Computed values

Pca2_1 HfO₂ (101) slab in vacuum (12 cation layers), polar c axis, bare surfaces
functional: one-shot HSE06 on r2SCAN+rVV10 orbitals and geometries
remark: not checked against measurements
energy of the parent bulk crystal relative to the bulk monoclinic (P21/c) phase: 71.9 meV per cation

gaseous bis(tert-butylimido)bis(dimethylamido)molybdenum (Mo(NtBu)2(NMe2)2), N atom (bonded to 2 C and Mo; one of 2 alike), free molecule
functional: HSE06 ΔSCF on r2SCAN+rVV10 geometries
remark: its lab check passed, but lacked some of these elements
EB(N 1s) (E_vac = 0, calibrated to one experimental line): 403.12 eV
ΔEB(N 1s) relative to N bound to 3 H in NH₃(g): -2.40 eV

tetragonal P42/nmc ZrO₂ with Y substituting 6.25% of the cation sites and charge-compensating vacancies on 1.56% of the O sites, epitaxially strained to the (001) plane of the polar phase at -3% biaxial strain, in its own lowest-energy orientation, single Zr₃₀Y₂O₆₃ SQS
functional: r2SCAN+rVV10
remark: this method missed its lab check
orientationally averaged static dielectric constant, clamped cell: 33.9
static dielectric constant ε33 along the film normal (fixed strain, 4-fold axis along the normal): 20.1
ε_min^S (static, smallest principal value): 20.1
intermediate principal low-frequency dielectric constant at constant strain, ionic plus electronic: 39.0
maximum principal static dielectric constant, strain-clamped: 42.6

the gas-phase oxidative addition Ru(CH3)Cp(CO) + NH3 → RuH(CH3)(NH2)Cp(CO)
functional: PBE0-D3(BJ)//ωB97X-D3(BJ)
remark: the same calculation in ωB97M-V missed its lab check on transition metals' reaction enthalpies; a species has a lower, rearranged form
ΔH of reaction at 298 K: 13.0 kJ mol⁻¹

isolated Be⁰–Ne⁰ atom pair, lowest-energy spin-unrestricted solution found
functional: scalar-relativistic r2SCAN
⟨S²⟩ at 0.6 Å: 0.00
⟨S²⟩ at 0.7 Å: 0.00
⟨S²⟩ at 0.8 Å: 0.00
⟨S²⟩ at 0.9 Å: 0.00
⟨S²⟩ at 1 Å: 0.00
⟨S²⟩ at 1.1 Å: 0.00

the aqueous cleavage of the Si-O bond of Si(OH)3-OAl(OH)2(H2O) (a cluster model of a silicate of Al) by HF2⁻, 3 further explicit waters, etchant at 1 mol/L, associative path
functional: ωB97M-V/C-PCM//B3LYP-D4
remark: this method missed its lab check; the change with temperature is unreliable; the metal has fewer neighbors than in many solids, so may react far more easily than its film; the metal may hold too few waters; forms with a further bridge, which can be much lower, were left out
log10 of the Eyring rate constant per bond (s⁻¹) at 80 °C and 1 M etchant: 5.4

reaction AlCl3* → AlCl2* + Cl* on Al-terminated θ-CuAl2(001) precovered with 15.7 Al per nm², lateral cell area: 1.46 nm²
functional: optB88-vdW//rev-vdW-DF2
remark: the same calculation in rev-vdW-DF2 missed its lab check on clean surfaces' barriers
transition-state energy relative to the adsorbed reactant: 0.23 eV
transition-state energy referenced to the vapor-phase reactant: -1.46 eV
ΔEa,app (covered − clean), with gas-phase reference states: 0.18 eV

Mo (space group Im-3m), Ag on Mo's site at the coherent twin boundary on (112)
functional: DFT (r2SCAN)
QTAIM charge of Ag in the site adjacent to the fault plane: -0.63 e
nearest-neighbour distance of Ag at the site closest to the fault plane: 2.782 Å
net atomic charge of Ag from Bader analysis, far from the fault: -0.61 e
shortest bond length of Ag in the bulk-like region away from the fault: 2.792 Å
relaxation volume Ω_rel in the bulk-like region distant from the fault: 1.3 Å^3

bare Cu(100), ordered monolayer of the sulfonic acid C18H38O3S (R-SO3H → RSO3* + ½ H2, R = octadecyl)
functional: BEEF-vdW on rev-vdW-DF2 geometries
remark: not checked against measurements; a small difference, which magnifies errors
reaction energy per additional molecule as coverage goes from 3.94 to 4.51 nm⁻² (negative if favourable): -4.8 eV
reaction energy per additional molecule as coverage goes from 4.51 to 5.26 nm⁻² (negative if favourable): 1.3 eV

CoCp(CO)2 adsorbed on hydroxylated anatase TiO2(001), with 4.7 terminal OH per nm², coverage 0.78 per nm², intact
functional: RPBE-D3//r2SCAN+rVV10
remark: not checked against measurements; the real surface's reconstruction is left out
energy of adsorption, negative when adsorption is favorable: -0.77 eV

gas-phase reaction AsH2(NHMe) → AsH2 + NHMe
functional: PBE0-D3(BJ)
remark: not checked against measurements
bond dissociation enthalpy at 298 K: 240.4 kJ mol⁻¹
entropy of reaction, ΔS_rxn (T = 298 K, P = 1 bar): 166 J/(mol K)

clean Si(001)-(2×1) with its surface layer replaced by Ge, reaction In (adatom) + Ge (top layer) → In (top layer) + Ge (adatom) (an adatom's exchange into the top layer), lateral cell area of 2.36 nm²
functional: transition-state theory on r2SCAN+rVV10
remark: not checked against measurements; its electronic state is in doubt
lg(k/s⁻¹) at 400 °C: 0.9
lg(k/s⁻¹) at 600 °C: 3.6
lg(k/s⁻¹) at 800 °C: 5.3
lg(k/s⁻¹) at 1000 °C: 6.5

amorphous InGaZnO₄ with one added water molecule (intact or forming two hydroxyl groups), at a site beside a void where it rests at charge 0 as two hydroxyls, with O bonded to Zn at 1.92 Å, In at 2.11 Å, Zn at 2.24 Å, and O bonded to Ga at 1.96 Å, Zn at 2.17 Å, Ga at 2.20 Å, Fermi level at the conduction band minimum, against water vapour
functional: HISS
remark: a learned potential made the glass; not checked against measurements, and a related check on crystals missed; without dispersion; one site in one model
energy required to form the defect in charge state 0: -1.07 eV

gaseous SnBr2⁺, doublet, cation of: tin dibromide
functional: ωB97X-D3(BJ)
ω_harm (mode 1 of 3, numbered by increasing wavenumber): 68 cm^-1
ω_harm (mode 2 of 3, numbered by increasing wavenumber): 259 cm^-1
ω_harm (mode 3 of 3, numbered by increasing wavenumber): 304 cm^-1

Cl-for-Ni substitution at the (111) twin interface in MnP-type NiSi, solute replacing Ni at 0.6 Å from the GB plane, coverage of 1 atom per 1.14 nm²
functional: DFT (r2SCAN)
remark: not checked against measurements; the solute relaxes over 1 Å off that site
segregation energy relative to a substitutional site in bulk NiSi (negative = favorable segregation): -1.47 eV

wurtzite AlN with Zn on 16.7% of the cation sites and Ti on 16.7% of the cation sites, (0001) film at +2% biaxial strain, one quasi-random Al32Zn8Ti8N48 cell
functional: r2SCAN+rVV10
remark: this method missed its lab check
ε∞ perpendicular to c: 5.33
high-frequency dielectric constant parallel to the c axis: 5.65